First-principles data

(011̄2)-oriented rhombohedral Ni₉Mg₂Ce surface (space group R3̄m), outermost layer 3 Ni, subsurface Mg by DFT-r2SCAN → outward shift δz of outer Ni atoms with respect to mid-slab -0.11 angstrom
(101̄1)-oriented rhombohedral Ti₂HfC₂ surface (space group R3̄m), outermost layer half a layer of Hf, subsurface Ti by DFT-r2SCAN → outward shift δz of outer Hf atoms with respect to mid-slab -0.14 angstrom
(010)-oriented monoclinic RuAlO₄ surface (space group P2₁/c), outermost layer 2 O, subsurface AlRu by DFT-r2SCAN → outward shift δz of outer O atoms with respect to mid-slab 0.06 angstrom
Pr2Co2I (space group P63/mmc), (10-10) surface, ending in Co2I over 4 Pr by r²SCAN+rVV10 → outward shift δz of outer Co atoms with respect to mid-slab -0.22 angstrom, outward shift δz of outer I atoms with respect to mid-slab 0.16 angstrom
(011)-oriented orthorhombic Ir₂Mg₂Ge surface (space group Immm), outermost layer half a layer of Ge, subsurface Ir by DFT-r2SCAN → outward shift δz of outer Ge atoms with respect to mid-slab -0.18 angstrom
(001)-oriented tetragonal RhRuSr₂Si₂ surface (space group P4̄m2), outermost layer Sr, subsurface Si by DFT-r2SCAN → outward shift δz of outer Sr atoms with respect to mid-slab 0.00 angstrom
(001)-oriented monoclinic Ru₂ScSr₆O₁₂ surface (space group C2/m), outermost layer O, subsurface 2 O by DFT-r2SCAN → outward shift δz of outer O atoms with respect to mid-slab 0.01 angstrom
(001)-oriented orthorhombic VAgRb₂S₄ surface (space group Fddd), outermost layer Rb, subsurface 2 S by r²SCAN+rVV10 → outward shift δz of outer Rb atoms with respect to mid-slab -0.06 angstrom
(101)-oriented tetragonal MgLa₂O₄ surface (space group I4/mmm), outermost layer half a layer of MgO, subsurface O by DFT-r2SCAN → outward shift δz of outer Mg atoms with respect to mid-slab -0.05 angstrom, outward shift δz of outer O atoms with respect to mid-slab 0.09 angstrom
(101̄4)-oriented alpha-NaFeO2-type HfSrN₂ surface (space group R3̄m), outermost layer N, subsurface SrHf by DFT-r2SCAN → outward shift δz of outer N atoms with respect to mid-slab -0.15 angstrom
(001)-oriented monoclinic NbBr₄ surface (space group C2/m), outermost layer 2 Br, subsurface Br by r²SCAN+rVV10 → outward shift δz of outer Br atoms with respect to mid-slab 0.01 angstrom
PtGeSe (space group Pca21), (010) surface, ending in Se over Pt by DFT-r2SCAN → outward shift δz of outer Se atoms with respect to mid-slab 0.05 angstrom
Sn2H3CPO3Cl2 (space group P-1), (001) surface, ending in Sn over Cl by r²SCAN+rVV10 → outward shift δz of outer Sn atoms with respect to mid-slab -0.07 angstrom
(010)-oriented triclinic GaS₂ surface (space group P1̄), outermost layer S, subsurface S and 2 Ga by r²SCAN+rVV10 → outward shift δz of outer S atoms with respect to mid-slab 0.03 angstrom
Na2TiCl4 (space group Pbam), (010) surface, ending in Cl over Na by r²SCAN+U → outward shift δz of outer Cl atoms with respect to mid-slab -0.10 angstrom
(101)-oriented tetragonal AgHf₂ surface (space group I4/mmm), outermost layer half a layer of Ag, subsurface Hf by DFT-r2SCAN → outward shift δz of outer Ag atoms with respect to mid-slab -0.06 angstrom